Simulation summary

According to vdW-DF, MgZn$_2$O$_3$ (Imm2, orthorhombic) (-1% uniaxial strain along [010]) has a harmonic mean of the directional hole effective masses of 0.755 m₀.